Computed values

When Ca₃Ag₃As₂P (space group P6̄2m, No. 189) is calculated with PET-MAD-S 1.6 (machine-learned potential), the cell volume per atom is 21 Å3/atom.